| crystal | space group | theory | intraband plasma frequency [eV] | root-mean-square Fermi velocity [×10⁵ m/s] | product of electrical resistivity ρ and carrier mean free path λ [×10⁻¹⁶ Ω m²] | minimum plasma energy ħω_p [eV] | maximum Drude plasma frequency [eV] | ρ × λ (best axis) [×10⁻¹⁶ Ω m²] |
|---|---|---|---|---|---|---|---|---|
| Y₆Ir₅ | Immm | r2SCAN meta-GGA | 3.91 | 5.44 | 19.1 | 3.43 | 4.17 | 16.6 |